First-principles data

## CaBi2RuO6 in C2
DFT (r2SCAN) results
electron DOS mass m_de: 1.3 m0
effective density of states in the conduction band at room temperature: 3.6e+19 per cm³
energy of the next same-spin conduction band above the lowest conduction band: 0.04 eV
effective mass of holes: 7.4 m0
m_h* (DOS): 13 m0
valence-band effective DOS at room temperature: 1.2e+21 per cm³

## KNaNdTaO5 in P4/nmm
DFT (r2SCAN) results
K/μ: 2.04
longitudinal elastic wave velocity (v_l): 4.92 km s⁻¹
shear sound velocity: 2.68 km s⁻¹
mean acoustic wave velocity: 2.99 km s⁻¹
Debye temperature θ_D: 360 K
minimum lattice thermal conductivity: 0.94 W/(m K)

## Sr2CoSbO6 in I4/mmm
r2SCAN+U results
number of electrons in occupied 3d states per Co atom: 6.7
centroid of the occupied Co 3d PDOS (E_VBM = 0): -4.90 eV
number of electrons in occupied 5s states per Sb atom: 0.6
centroid of the occupied Sb 5s PDOS (E_VBM = 0): -8.23 eV
number of electrons in occupied 5p states per Sb atom: 1.0
centroid of the occupied Sb 5p PDOS (E_VBM = 0): -4.75 eV

## Hf3FeRu2 in P4/mmm
DFT (r2SCAN) results
elastic tensor component C11: 381 GPa
elastic tensor component C12: 99.2 GPa
elastic tensor component C13: 96.9 GPa
elastic tensor component C33: 379 GPa
elastic tensor component C44: 79.0 GPa
elastic tensor component C66: 82.6 GPa

## FeRuRh2 in I4/mmm
DFT (r2SCAN) results
Fe 3d partial density of states at the Fermi level per eV per Fe atom: 0.66
Ru 4d partial density of states at the Fermi level per eV per Ru atom: 1.23
Rh 4d partial density of states at the Fermi level per eV per Rh atom: 0.75

## Nb6PtAu in Pm-3
DFT (r2SCAN) results
DOS at the Fermi level: 1.25 per eV per atom

## Ti3TaIr2 in P4/mmm
DFT (r2SCAN) results
DOS at the Fermi level: 0.66 per eV per atom

## Sr2Al7Ge in P4mm
DFT (r2SCAN) results
DOS at the Fermi level: 0.31 per eV per atom

## MnRuSi in Pnma
DFT (r2SCAN) results
DOS at the Fermi level: 0.41 per eV per atom

## ScZrFeRu in F-43m
DFT (r2SCAN) results
number of electrons in occupied 4d states per Ru atom: 7.5
DOS-weighted average of E − E_F over occupied Ru 4d states: -2.14 eV

## C3H11NO7P2Zn in P-1
r2SCAN+rVV10 shifted to the HSE06 gap results
threshold energy for direct absorption of 1 per micrometer: 7.37 eV
calculated E_onset − E_g: 0.42 eV
threshold energy for direct absorption of 10 per micrometer: 7.94 eV
direct absorption coefficient at 589 nm: 0.00 per μm
η_max of an ideal 0.5 μm thick solar cell (direct transitions only): 0.0 %

## KTl2PuBr6 in P21/c
r2SCAN+U results
absolute local spin moment on Pu including SOC: 4.64 μ_B
spin contribution to the total magnetic moment with SOC: 4.85 μB per formula unit

## Li2Mn2OF6 in P-1
r2SCAN+U results
m_e*: 36.00 m0

## VNi4Zn3 in P4/mmm
DFT (r2SCAN) results
electric field gradient V_zz at V: 1.21 ×10²¹ V/m²
electric field gradient asymmetry η at the vanadium nucleus: 0.00
V quadrupolar coupling magnitude: 1.52 MHz
maximum vanadium nuclear quadrupole resonance (NQR) frequency: 0.327 MHz

## cadmium indium selenide (CdIn2Se4) in I-42m
r2SCAN+rVV10 shifted to the HSE06 gap results
calculated E_onset − E_g: 0.05 eV
threshold energy for direct absorption of 10 per micrometer: 2.96 eV
direct absorption coefficient at 589 nm: 4.2 per μm
η_max of an ideal 0.5 μm thick solar cell (direct transitions only): 27.2 %

## Y2IrGa in P4/mmm
DFT (r2SCAN) results
C_abs/V of a small sphere in water (400–700 nm): 15 μm²/μm³
C_abs/V of a small sphere in water (700–1350 nm): 7.1 μm²/μm³